DFT results

At the r2SCAN+rVV10 on rescaled rev-vdW-DF2 geometries level, B substituting for one Ir atom at a depth of 4.4 Å in Ir(111) (B displaced from the lattice site after relaxation) (remark: the same calculation in rev-vdW-DF2 missed its lab check on pure metals) shows a substitution energy (B taken from gaseous BH3 minus 3/2 H2, Ir returned to solid Ir) of 0.71 eV.

At the LC-ωPBE-D3(BJ)/SMD//B3LYP-D4 level, the reaction in water in which H2O2, acting with the H3O⁺ cation, oxidizes the Ga–As bond of Ga(OH)2(H2O)-AsH2 (a molecular model of GaAs) (microsolvated by 3 additional waters, 1 M etchant with its components preassociated, oxidation via a stepwise route) (remark: this method missed its lab check; in ωB97M-V/SMD it lies below a neighboring minimum, so is no barrier from that side; includes the metal's uptake of water; the metal may hold too few waters) shows a Gibbs energy of the second transition state relative to the separated reactants (2 H transfers, 25 °C) of -298.0 kJ/mol.

At the DD-r2SCAN level, a F atom occupying an O lattice site paired with the O vacancy in monoclinic HfO2 (P21/c, #14) (O sites: CN = 4 to Hf, d_avg = 2.20 Å, and CN = 3 to Hf, d_avg = 2.08 Å, M = 0 μB (q = +1), 1 μB (q = 0)) shows a mass-weighted displacement ΔQ between the charge states (+1/0) of 2.48 amu^½ Å and a largest displacement of an atom between the charge states (+1/0) of 0.13 Å.

According to B2GP-PLYP-D3(BJ)//ωB97X-D3(BJ), the gas-phase dissociative ionization e⁻ + InMe2(OiPr) → InMe(OiPr)⁺ + CH3 + 2 e⁻ (remark: not checked against measurements) has a thermochemical threshold energy at 0 K of 8.87 eV.

At the DFT-HSE06 level, Ag on Zn's site in ZnInGaO4 (R3m) shows a distance from the Ag atom to its nearest neighbour, O (charge +2) of 1.98 Å, a displacement of the Ag atom from the lattice site (charge +2) of 0.18 Å, a distance from the Ag atom to its nearest neighbour, O (charge +1) of 1.98 Å, a displacement of the Ag atom from the lattice site (charge +1) of 0.18 Å, a distance from the Ag atom to its nearest neighbour, O (charge 0) of 2.08 Å and a displacement of the Ag atom from the lattice site (charge 0) of 0.09 Å.

At the DFT-r2SCAN level, the recoil ejection of Br from the surface of Si(100)-(2×1), with one H on each dimer atom, then modified (H replaced by Br: 6.8 per nm²) (kick along the outward normal to the Br atom, which has 1 Br-Si bond to the surface and is outermost, 1.18 nm² cell at 0 K) shows a length of its Br-Si bond to the surface (before the kick) of 2.22 Å and a Bader charge of the kicked Br (before the kick) of -0.65 e.

According to RPBE ΔSCF on r2SCAN+rVV10 geometries, a Mo atom (in Cl3Mo; bonded to 3 Cl, and to 4 W of the surface) of the adsorbed product of the step MoCl4* → MoCl3* + Cl* (earlier: MoCl5 dissociates at its bond to Cl) on bare W(110) (coverage 0.88 per nm²) (remark: its lab check passed, but had no case like this; its calibration, in a metal, may not carry over; the product may have lower forms; less sure for a transition metal in a compound) has a core-level Mo 3d5/2 binding energy (from the Fermi level, calibrated to one measured line) of 227.57 eV.

According to harmonic transition-state theory on RPBE//rev-vdW-DF2, the reaction CH2CH* → CH2C* + H* on Si-terminated TiSi(210) (axes b < c < a) has a log10 of the forward rate constant in s⁻¹ (200 °C) of 5.0, a log10 of the forward rate constant in s⁻¹ (300 °C) of 6.4, a log10 of the forward rate constant in s⁻¹ (400 °C) of 7.5 and a log10 of the backward rate constant in s⁻¹ (300 °C, per site at unit coverages) of 8.8.

At the HISS level, oxygen vacancy near the a-HfO2/a-InGa3Zn2O8 interface (distance to interface 1 = 1.4 Å, in a-InGa3Zn2O8, nearest neighbors 2 × Ga, 1 × Hf) (remark: one site in one model; shallow levels aren't counted; includes a wider rearrangement of the stack; a lower structure may be missing) shows a stable charge with the Fermi level at the VBM of amorphous InGa3Zn2O8 of 2 e and a stable charge with the Fermi level at the CBM of amorphous InGa3Zn2O8 of 0.00 e.

At the transition-state theory on HSE06-D3(BJ)//r2SCAN+rVV10 level, the reaction O-H* + MoCl5 → O-MoCl4* + HCl at a full inhibitor layer of tris(dimethylamino)(methyl)silane (bound by SiMe(NMe2)3 + H* → SiC5H15N2* + C2H7N; 1.4 per nm²), less one molecule per cell, on amorphous SiO2 with 4.1 OH per nm² (1.45 nm² cell, gas at 10 Pa) (remark: not checked against measurements; one patch of a glass that a learned potential made; the slab has a lower form; with estimated vibrations) shows a Arrhenius activation energy of the reaction from the adsorbed state (400 °C) of 0.77 eV, a log10 of the rate constant of the reaction from the adsorbed state in s⁻¹ (400 °C) of 7.4, a log10 of the reverse rate constant in s⁻¹ (400 °C) of 9.0, a Arrhenius activation energy of desorption of the gaseous product (400 °C) of 0.24 eV, a log10 of the rate constant of desorption of the gaseous product in s⁻¹ (400 °C) of 12.5 and a log10 of the reaction probability per collision (400 °C) of -1.3.

At the DFT-PBEsol level, the band of the rock of SiH2 bonded to Cl and O (mixed with the twist of SiH2 bonded to Cl and O; one mode per cell) at the reacting site after the step O-H* + SiH2Cl2 → O-SiH2Cl* + HCl on (0001)-oriented α-Al2O3 with a hydroxylated surface (15.3 bridging OH sites/nm²) (cell covering 1.4 square nanometres) (remark: not checked against measurements; the product may have lower forms) shows an infrared intensity (per cell, field normal to the surface) of 3.6 km/mol.

According to transition-state theory on rev-vdW-DF2 on r2SCAN+rVV10 geometries, one CO2 molecule in carbon-doped oxide (SiCOH) with one CH3 for every three Si (amorphous Si30C10O55H30 model) (remark: not checked against measurements; the glass is a bond-switching model; uncertain by an order of magnitude or more; a real film may be far more permeable; in some cells one of the path's saddles is unconfirmed, so the barrier may be too low) has a log10 of the permeability in mol/(m s Pa) (dilute gas, 200 °C, median over 5 cells) of -19.4 and a log10 of the permeability in mol/(m s Pa) (dilute gas, 400 °C, median over 5 cells) of -18.0.

At the r2SCAN+rVV10 level, an α-In2Se3 monolayer (at -1% biaxial strain, uniform polarization reversal at fixed lattice, at the transition state) (remark: not checked against measurements) shows a shortest In-Se distance (In with 4 neighbors) of 2.53 Å, a longest In-Se distance (In with 4 neighbors) of 2.65 Å, a shortest In-Se distance (In with 6 neighbors) of 2.63 Å and a longest In-Se distance (In with 6 neighbors) of 3.09 Å.

According to transition-state theory on ωB97M-V//PBE0-D3(BJ), the gas-phase reaction Ge(OEt)4 + HF → GeF(OEt)3 + EtOH (remark: not checked against measurements; the barrier from the reactants' complex may be much higher) has a log10 of the rate per molecule in s⁻¹ under 100 Pa of the co-reactant (200 °C) of 0.2, a log10 of the rate per molecule in s⁻¹ under 100 Pa of the co-reactant (300 °C) of 0.7 and a log10 of the rate per molecule in s⁻¹ under 100 Pa of the co-reactant (400 °C) of 1.0.

At the harmonic transition-state theory on rev-vdW-DF2 level, CH3NH* dissociation to CH2NH* and H* on NiSi(010) with mixed Ni/Si termination (indexed with b < a < c) (remark: this method missed its lab check on barriers; the barrier may be too low, as DFT didn't follow the whole path) shows a log10 of the forward rate constant in s⁻¹ (200 °C) of 5.8, a log10 of the forward rate constant in s⁻¹ (300 °C) of 7.0, a log10 of the forward rate constant in s⁻¹ (400 °C) of 7.9 and a log10 of the backward rate constant in s⁻¹ (300 °C, per site at unit coverages) of 4.0.

According to r2SCAN+rVV10, SiH3(NMe2) adsorbed on fluorinated bixbyite Y2O3(111), with 3.1 bridging F per nm² (coverage 0.52 per nm², intact) (remark: not checked against measurements) has an adsorption energy (negative if bound) of -1.48 eV.

At the PBE0-D3(BJ) level, gaseous [GaBr3]2 shows a dipole moment of 0.12 D, a HOMO energy of -8.67 eV, a theoretical HOMO-LUMO gap of 6.05 eV, a zero-point energy of 16.2 kJ/mol, a standard entropy at 298 K of 537 J/(mol K) and a harmonic wavenumber of the strongest infrared band of 269 cm-1.

At the ωB97M-V/C-PCM//B3LYP-D4 level, the H2O2 + SiH(OH)(SiH3)(SnH3) reaction yielding H2O + Si(OH)2(SiH3)(SnH3) in water (purely implicit solvation in pure water, undissociated molecules at 1 M) (remark: checked against only a few measurements) shows a Gibbs energy of reaction at 25 °C of -429.3 kJ/mol.

At the B2GP-PLYP-D3(BJ)//ωB97X-D3(BJ) level, the gas-phase dissociative ionization e⁻ + SiH3(iPr) → SiH2(iPr) + H⁺ + 2 e⁻ (remark: not checked against measurements) shows a thermochemical threshold energy at 0 K of 17.42 eV.

According to PBEsol ΔSCF on r2SCAN+rVV10 geometries, a C atom (in C2H5Zn; bonded to 3 H and C) of reacted ZnEt2 (split into C2H5Zn (on N and Si) and C2H5 (on Si)) on bare (0001)-oriented β-Si3N4 surface (surface coverage 0.67 nm⁻²) (remark: its lab check passed, but had no case like this; the surface is metastable, as it has a lower form; other products may be lower) has a core-level C 1s binding energy (from the vacuum level of the adsorbate-free surface, calibrated to one measured line) of 290.29 eV.

At the DFT-HSE06 level, AgMo6Te6 (C2/m) (r2SCAN structure, axes b < c < a) (remark: without dispersion, so weakly bound layers or chains may lie too far apart) shows a mean Fermi velocity of 2.65 ×10⁵ m/s.

According to ωB97X-D3(BJ), gaseous AlCl(NHMe)⁻ (singlet, anion of: chloro(methylamido)aluminium) has a Hirshfeld charge on the Al atom of -0.16 e, a Hirshfeld charge on the Cl atom of -0.45 e and a Hirshfeld charge on the methylamido ligand of -0.39 e.

At the LAK + Boltzmann transport level, NiAl(110) (CsCl structure type) with a single Si atom adsorbed per surface supercell (lateral cell area of 93 Å²) (remark: the same calculation in r2SCAN missed its lab check on pure metals) shows a diffuseness 1 - p of electron scattering (share of drift momentum lost, 0 if specular) of 0.574, an added resistivity times thickness per surface of a thick film (averaged over current directions) of 7.99 μΩ cm nm, an added resistivity times thickness per surface of a thick film (current along [001]) of 5.52 μΩ cm nm, an added resistivity times thickness per surface of a thick film (current along [1-10]) of 10.47 μΩ cm nm, a diffuse-scattering cross-section per defect of 32.3 Å² and a rise in resistivity times thickness over the clean surface's, scaled to one defect per nm² of 4.49 μΩ cm nm.

At the ωB97M-V//ωB97X-D3(BJ) level, the gas-phase dissociation Zn(Me-amd)⁺ → Zn⁺ + Me-amd (Me-amd: N,N'-dimethylacetamidinato) (remark: not checked against measurements) shows a dissociation energy at 0 K of 4.02 eV.

At the optB88-vdW//rev-vdW-DF2 level, the reaction Ru(CH2CHCHCH2)(PhEt)* + O* → Ru(cyclo[C(CHCH3)CHCHCHCHCH])(CH2CHCHCH2)* + OH* on Ru(10-11) (PhEt: ethylbenzene) (remark: this method puts whole depositions too far uphill; a bond is so stretched that an adsorbate may be little more than its pieces) shows a reaction energy (each species adsorbed separately) of -0.05 eV.

According to HSE06 on r2SCAN geometries, a Zn atom (bonded to 5 O at 2.03 to 2.16 Å) in amorphous ternary oxide containing gallium and zinc in a mole ratio of 5 to 1 (undefected host, quenched structure no. 1) (remark: such values missed their lab check; a learned potential made the glass) has a quadrupole coupling C_Q of ⁶⁷Zn of 9.6 MHz.

According to r2SCAN with HSE06 band edges, a C atom occupying an O lattice site in ordered Hf0.5Zr0.5O2 (P-1, #2) (ordered alloy, Wyckoff 2i, site environment 1 Hf + 2 Zr + 1 O, d_avg = 2.20 Å, optimal growth for incorporation on this site, Δμ(C) = 0 eV and Δμ(O) = -4.62 eV vs. the pure elements) (remark: an unsure finite-size correction; not checked against measurements) has a formation energy with Fermi level at valence band top (charge +6) of -10.63 eV, a formation energy with Fermi level at valence band top (charge +5) of -7.99 eV and a formation energy with Fermi level at valence band top (charge +4) of -6.52 eV.

According to RPBE//rev-vdW-DF2, the elementary step (CH3)2NNH2* + * → N(CH3)2* + NH2* on Cu(111) has an energy of the transition state relative to the gas-phase reactant of 1.04 eV.

According to RPBE//rev-vdW-DF2, the reaction Ru(dmbd)* → Ru* + dmbd* on Al-terminated RuAl(100) (dmbd: 2,3-dimethylbutadiene) (remark: this method puts whole depositions too far uphill) has a reaction energy (each species adsorbed separately) of 0.66 eV.

According to transition-state theory on rev-vdW-DF2//r2SCAN+rVV10, the reaction Hhfac → hfac* + H* (by O-H scission, with the H going to the surface's N; Hhfac = hexafluoroacetylacetone (enol)) on bare TiN(100) (1.16 nm² cell, gas at 10 Pa) (remark: this method missed its lab check on sticking probabilities; the product can fall back, so it assumes a further step that takes 1 s) has a log10 of the net rate per site in s⁻¹, ignoring competing reactions (150 °C) of -6.0, a log10 of the net rate per site in s⁻¹, ignoring competing reactions (250 °C) of -5.0, a log10 of the net rate per site in s⁻¹, ignoring competing reactions (350 °C) of -4.3 and a log10 of the net rate per site in s⁻¹, ignoring competing reactions (450 °C) of -3.9.

According to scalar-relativistic r2SCAN, an isolated pair of neutral Mn and Se atoms (lowest electronic state found) has a highest occupied orbital energy (0.6 Å apart) of -2.97 eV, a highest occupied orbital energy (0.7 Å apart) of -4.98 eV, a highest occupied orbital energy (0.8 Å apart) of -4.81 eV, a highest occupied orbital energy (0.9 Å apart) of -5.10 eV, a highest occupied orbital energy (1 Å apart) of -4.40 eV and a highest occupied orbital energy (1.1 Å apart) of -5.07 eV.

According to PBEsol on r2SCAN geometries, the model's 24 N atoms bonded to five Ti in the electrode in a stack of TiN(001)/a-Ta2O5/TiN(001) MIM structure with 5.2 added oxygen atoms per nm² (remark: atoms' shifts narrowly missed their lab check; one small model of the interface) has a mean initial-state N 1s binding-energy shift (relative to the mean line inside the electrode) of -0.75 eV, a lowest initial-state N 1s binding-energy shift (relative to the mean line inside the electrode) of -0.88 eV and a highest initial-state N 1s binding-energy shift (relative to the mean line inside the electrode) of -0.62 eV.